Calculated properties

CaY2O4 [Fd-3m], Ca on Y's site
functional: r2SCAN, against HSE06's band edges
acceptor CTL w.r.t. VBM: 1.09 eV
distance of the deepest charge transition level from the closer band edge: 1.09 eV

Sb2Se2S [R-3m, rhombohedral], Sb_Se center
functional: a hydrogen-like model (on r2SCAN+rVV10's band mass)
remark: a hydrogen-like estimate
acceptor CTL w.r.t. VBM: 0.00 eV
distance of the deepest charge transition level from the closer band edge: 0.00 eV

ZnGeO3 [Pnma], Na on Zn's site
functional: r2SCAN, against HSE06's band edges
acceptor CTL w.r.t. VBM: 0.73 eV
distance of the deepest charge transition level from the closer band edge: 0.73 eV

Cd3BeSe4 [P-43m, cubic], Sb_Se center
functional: r2SCAN+rVV10, against HSE06's band edges
acceptor CTL w.r.t. VBM: 1.30 eV
distance of the deepest charge transition level from the closer band edge: 0.83 eV

luzonite-type In0.75Ga0.25As [P-43m, cubic], Ni_In center
functional: r2SCAN+rVV10, against HSE06's band edges
acceptor CTL w.r.t. VBM: 0.36 eV
distance of the deepest charge transition level from the closer band edge: 0.22 eV

Cu2GeO3 [Cc, monoclinic], O_i center
functional: r2SCAN, against HSE06's band edges
acceptor CTL w.r.t. VBM: 1.08 eV
distance of the deepest charge transition level from the closer band edge: 0.47 eV

Mg2Cd3TeS4 [I-4m2], Cu on Mg's site
functional: r2SCAN+rVV10, against HSE06's band edges
acceptor CTL w.r.t. VBM: 0.98 eV
distance of the deepest charge transition level from the closer band edge: 0.79 eV

BeSnAsP [Cc], Ge on As's site
functional: r2SCAN, against HSE06's band edges
acceptor CTL w.r.t. VBM: 0.30 eV
distance of the deepest charge transition level from the closer band edge: 0.30 eV

CdIn2SiAs4 [I-42m, tetragonal], Li_Cd center
functional: a hydrogen-like model (on r2SCAN+rVV10's band mass)
remark: a hydrogen-like estimate
acceptor CTL w.r.t. VBM: 0.02 eV
distance of the deepest charge transition level from the closer band edge: 0.02 eV

Cd5SeS4 [R3m], N on S's site
functional: r2SCAN+rVV10, against HSE06's band edges
acceptor CTL w.r.t. VBM: 0.24 eV
distance of the deepest charge transition level from the closer band edge: 0.24 eV

ZnBe3Se4 [P-43m, cubic], Sb_Se center
functional: r2SCAN, against HSE06's band edges
acceptor CTL w.r.t. VBM: 1.71 eV
distance of the deepest charge transition level from the closer band edge: 1.71 eV

Cd4BeTe5 [I-4, tetragonal], Sb_Te center
functional: r2SCAN+rVV10, against HSE06's band edges
acceptor CTL w.r.t. VBM: 0.56 eV
distance of the deepest charge transition level from the closer band edge: 0.56 eV